{"formula": "NiB₄", "sg": "R3̄m", "case": "biaxial ε_∥ = +1%, (0001) plane", "xc": "MACE-MPA-0 (machine-learned potential)", "remark": "without LO-TO splitting", "highest optical phonon frequency at Γ [1/cm]": 734}